At the LDA level, the Hgᵢ× defect in Cs₂HgClBr₃ (#71) (35-atom simulation cell, with respect to the elemental phases) shows a defect formation energy of 0.66 eV.
According to HSE06, Y₄Pd₂Ag (#166) has a density of states within about 0.4 eV of the Fermi level of 0.636 states/eV per atom.